Q: What does HSE06 on r2SCAN+rVV10 geometries give for monolayer GaS on a polar monolayer of CuInP2S6 (√3×√3 on 1×1 cells, rotated by 30°, the polar layer strained to fit, the polar layer's dipole towards GaS, which lies on its side with the Cu) (remark: not checked against measurements)?
A: The VBM energy difference ΔE_VBM (GaS minus polar layer) is -0.155 eV, the EV − E_vac for GaS (E_vac taken beneath the polar layer) is -7.285 eV, the CB offset of GaS measured from the polar layer's CB edge is 0.269 eV and the E_CBM(GaS) − E_vac(below the polar layer) is -4.170 eV.

Q: What does rev-vdW-DF2 with spin-orbit coupling give for 1L-PtSe2 on polar 1L-Ga2Se3 (α-In2Se3 type) (1×1 on 1×1 supercell, polar layer strained to match, polarization pointing away from PtSe2, which sits on the sixfold-coordinated side) (remark: not checked against measurements)?
A: The VBM energy difference ΔE_VBM (PtSe2 minus polar layer) is 0.474 eV, the EV − E_vac for PtSe2 (E_vac taken beneath the polar layer) is -4.370 eV, the CB offset of PtSe2 measured from the polar layer's CB edge is 0.549 eV and the E_CBM(PtSe2) − E_vac(below the polar layer) is -3.333 eV.

Task: estimate the r2SCAN result for HfSiO4 deposited on Si(001) (interface 1, the upper (001) face of Si against HfSiO4) (remark: one small model of the interface; the same calculation in HSE06 missed its lab check).
Answer: valence band discontinuity, Ev(Si) − Ev(amorphous HfSiO4) 2.21 eV and CB offset for electrons in silicon at the barrier of amorphous HfSiO4, EC(a-HfSiO4) − EC(Si) 1.78 eV

Task: estimate the r2SCAN result for a stack of HfO2 on Ga-terminated GaAs(001) (interface 2, the lower cation-terminated (001) face of GaAs against HfO2) (remark: one small model of the interface; the same calculation in HSE06 missed its lab check).
Answer: valence-band offset between GaAs and amorphous HfO2, positive when the GaAs VBM is higher 1.66 eV and CBO, CBM of a-HfO2 minus CBM of GaAs 1.93 eV

Task: estimate the rev-vdW-DF2 result for ML InSe atop polar ML α-In2Se3 (1×1 on 1×1 supercell, polar layer strained to match, polarization pointing away from InSe, which sits on the sixfold-coordinated side) (remark: not checked against measurements).
Answer: VBM energy difference ΔE_VBM (InSe minus polar layer) 0.366 eV and EV − E_vac for InSe (E_vac taken beneath the polar layer) -4.942 eV

Q: What does HISS give for an a-ZrO2/a-SiO2 stack (int. 2) (remark: one small model of the interface; the same calculation in HSE06 missed its lab check)?
A: The valence-band-edge difference, amorphous ZrO2 minus amorphous SiO2 is 0.58 eV and the E_CBM(a-SiO2) − E_CBM(a-ZrO2) is 2.10 eV.

Task: estimate the rev-vdW-DF2 result for monolayer HfS2 on a polar monolayer of CuInP2S6 (√3×√3 on 1×1 cells, rotated by 30°, the polar layer strained to fit, the polar layer's dipole towards HfS2, which lies on its side with the Cu) (remark: not checked against measurements).
Answer: VBM energy difference ΔE_VBM (HfS2 minus polar layer) -0.382 eV, EV − E_vac for HfS2 (E_vac taken beneath the polar layer) -6.982 eV, CB offset of HfS2 measured from the polar layer's CB edge -0.652 eV and E_CBM(HfS2) − E_vac(below the polar layer) -5.798 eV

Task: estimate the HISS result for a stack of orthorhombic Hf0.5Zr0.5O2(100) on amorphous SiO2 (int. 1) (remark: one small model of the interface; the same calculation in HSE06 missed its lab check).
Answer: valence band offset (VBM of orthorhombic Hf0.5Zr0.5O2 less that of amorphous SiO2) 0.61 eV and conduction band offset (CBM of amorphous SiO2 less that of orthorhombic Hf0.5Zr0.5O2) 1.49 eV